Calculated properties

C15 Co2Nb (space group Fd-3m, no. 227), ε_biax = +3% in the (001) plane, all other strains zero; LDA (VWN); N(E) within ~0.2 eV of EF 1.725 states/eV per atom
CuCo2Mg3 (space group Cmmm, no. 65); DFT-r2SCAN; N(E) within ~0.2 eV of EF 0.423 states/eV per atom